Calculated properties

| compound | system | method | remark | stable charge with the Fermi level at the VBM of amorphous InGaZnO4 [e] | stable charge with the Fermi level at the CBM of amorphous InGaZnO4 [e] |
|---|---|---|---|---|---|
| O vacancy decorated with 2 Cl atoms near the amorphous Al2O3/amorphous InGaZnO4 interface | in the amorphous InGaZnO4, 0.2 Å away from interface 1 | r2SCAN | one site in one model; shallow levels aren't counted | 2 | 0.00 |
| substitutional C on the O site near the a-SiO2/a-InGaZnO4 interface, model 2 | in the amorphous SiO2, 1.7 Å away from interface 1 | HISS | one site in one model; shallow levels aren't counted | 2 | 1 |